Computed values

melt-quenched amorphous InGaZnO4 (quench rate 3 K/ps), O atom (bonded to 1 In, 1 Ga and 1 Zn at 1.88 to 2.12 Å), quenched, defect-free, sample ID 5 / r²SCAN (remark: such values missed their lab check; a learned potential made the glass) / C_Q(¹⁷O) 4.15 MHz / quadrupolar asymmetry parameter η_Q 0.43